First-principles data

Crystal	Space group	Case	Functional	Remark	Dislocation binding energy of the defect with charge +1, positive if attractive [eV]
InP	F-43m	Sn on In's site at the In core of the 90° Shockley partial, Burgers vector 1/6⟨112⟩, line along ⟨110⟩, glide plane (111), core structure: glide set, with the double-period reconstruction, one defect per 16.7 Å of line	dielectric-dependent r2SCAN hybrid on r2SCAN geometries	the same calculation in r2SCAN missed its lab check in Si; includes the potential of a charged line, which depends on the cell	0.86